First-principles data

Compound & Theory & Remark & Thermodynamic energy threshold E_thr at 0 K [eV] \\
\hline
dissociative ionization of gaseous IrClBr₃ into IrClBr₂ + Br⁺ + 2 e⁻ by electron impact & PBE0-D3(BJ)//ωB97X-D3(BJ) & not checked against measurements; a ground state's spin is unsure & 13.60 \\
dissociative electron ionisation of isolated MoO₂H₂ to MoO₂H⁺ + H + 2e⁻ (cation rearranged) & CCSD(T)//ωB97X-D3(BJ) & not checked against measurements; some of this molecule's thresholds have a large triples correction & 11.21 \\